formula; symmetry; theory; lowest optical phonon frequency at Γ (imaginary shown as negative) [cm^-1]
RePt5; Cmmm; PBEsol; 97.03